{"compound": "B₂Ca₃N₆Zn₃", "space_group": "I4mm", "method": "GGA-PBEsol", "remark": "doubtful: it includes the strain energy of another functional's geometry", "ΔE_mix vs. P4/mmm Ca₃BN₃ and P4/mmm Zn₃BN₃ [meV/atom]": 41.70}